Computed values

ZrSnS3Te in #156 by optB88-vdW → average DOS within approximately ±0.2 eV of the Fermi level 0.149 states/eV per atom